Nb₂PbC in P3̄m1, #164 / r2SCAN / crystallographic density Dx: 9.34 g/cm^3 / decomposition energy (negative if stable): 83 meV per atom / atomization energy per atom: 6.18 eV atom⁻¹ / electronic density of states at the Fermi level N(EF): 0.40 per eV per atom